First-principles data

Calculations on In substituting for Si (13-fold site) in Zr5Si4 [P63/mcm] (1 in 16) with GAM yield a density of states within about 0.4 eV of the Fermi level of 0.567 states/eV per atom.